{"compound": "Pd5Ge2", "space_group": "C2/c", "method": "r2SCAN meta-GGA", "mean atomic volume [Å3/atom]": 15.4}
{"compound": "V5SiC2", "space_group": "Cmcm", "method": "r2SCAN meta-GGA", "mean atomic volume [Å3/atom]": 11.2}